Crystal, Case, Functional, Remark, Result
surface reaction Ni(CH₂CHCH₂)₂* → Ni(CH₂CHCH₂)(CH₂CCH₂)* + H* on the Ni-terminated δ-Ni₂Si(100) surface (axes b < a < c), -, r2SCAN+rVV10//rev-vdW-DF2, the same calculation in rev-vdW-DF2 missed its lab check, forward activation barrier from the adsorbed reactant 0.97 eV
the reaction N2* → 2 N* on Ir(111) precovered with 7.8 NH per nm², 1.03 nm² cell, r2SCAN+rVV10//rev-vdW-DF2, "the same calculation in rev-vdW-DF2 missed its lab check on clean surfaces' barriers; the layer rearranges into a higher form than its reference, and a lower one may exist; the layer has a lower arrangement that the search missed", forward activation barrier from the adsorbed reactant 3.66 eV
reaction Si₂Cl₆* → SiCl₂SiCl₃* + Cl* on Ni/Si-terminated NiSi(111) precovered with 1.9 (Cp) per nm², 1.54 nm² surface supercell, RPBE//rev-vdW-DF2, "the reactant is unbound in this method, so this means little", forward activation barrier from the adsorbed reactant 1.04 eV
elementary step SiH₂Cl₂* → SiHCl₂* + H* on the Si-terminated (101̄2) surface of TaSi₂ at a preadsorbed Si coverage of 11.8 nm⁻², 1.53 nm² surface supercell, optB88-vdW//rev-vdW-DF2, the same calculation in rev-vdW-DF2 missed its lab check on clean surfaces' barriers, forward activation barrier from the adsorbed reactant 0.81 eV; activation energy of the reverse reaction from the separately adsorbed products 1.84 eV; E_TS relative to the gas-phase reactant 0.24 eV